DFT results

1. zinc-blende GaAs in F-43m, Os on Ga's site, charge 0, spin 1/2, about C3v symmetry, nucleus: Os with 4 As at 2.38 to 2.40 Å, part of the defect and with the most spin: PBEsol on HSE06 geometries (remark: transition-metal guests' couplings missed their lab check; sensitive to the k-mesh; much of the isotropic part may be the PAW potential's error; the PAW potential made test molecules' isotropic parts too large; the orbital term is left out, and may be large; the isotropic part lacks core polarization) isotropic hyperfine parameter a of ¹⁸⁹Os -21.0 MHz
2. monoclinic ZrO2 in P2_1/c, No. 14, Os_Zr, charge +1, spin 3/2, about C1 symmetry, nucleus: Os with 6 O at 1.90 to 2.04 Å, part of the defect and with the most spin: HSE06 (remark: transition-metal guests' couplings missed their lab check; much of the isotropic part may be the PAW potential's error; the PAW potential made test molecules' isotropic parts too large; the orbital term is left out, and may be large; the isotropic part lacks core polarization; in a test radical the isotropic part was over 25% off the all-electron value) isotropic hyperfine parameter a of ¹⁸⁹Os -304 MHz